Computed values

At the HSE06 level, Sn2Si4C3Ge3 [Pmm2] ((010)-plane biaxial strain: +2%, cell clamped out of plane) shows a calculated direct gap Eg,dir of 0.557 eV.
According to r²SCAN, Cr4AgZnSe8 [F-43m] has a D(E) averaged from about 0.4 eV below to about 0.4 eV above EF of 0.305 states/eV per atom, a spin polarisation near the Fermi level of 48.88 %, a shear modulus (VRH average) of 21.96 GPa, an E_VRH of 60.03 GPa, a C11 of 99.86 GPa and a C12 of 62.57 GPa.
At the r²SCAN level, NaAc2FeO6 [Fm-3m] (remark: not the ground state) shows a cell volume per atom of 12.5 Å³ per atom.
According to MGGAC, Rh2AlInO8 [P-1] has a D(E) averaged from about 0.4 eV below to about 0.4 eV above EF of 0.530 states/eV per atom.
In experiments on unstrained Nb2O5 (phase not stated), the electron mass is 3 m_e (density-of-states). According to PBEsol, R-Nb2O5 [C2/m] (under biaxial strain of +1.5% in the (100) plane) has an electron effective mass m* of 0.69 m₀.
According to PBEsol+DMFT, PdBr2 [Pa-3] has a calculated E_gap of 0.00 eV.
According to r²SCAN0, Pb4Zn4Se7Te [P3m1] has a calculated E_gap of 1.09 eV.
According to r²SCAN+D3(BJ), C10H12P2O4 [P-1] (under an applied pressure of 0.5 GPa) has a lattice parameter along the a axis of 5.423 angstrom, a b-axis length of 6.124 angstrom, a ρ of 1.528 g/cm³, a mean distance to the closest neighbouring atom of 1.214 angstrom, a smallest first-neighbour distance of phosphorus of 1.411 angstrom and a longest P bond length in the first coordination shell of 1.414 angstrom.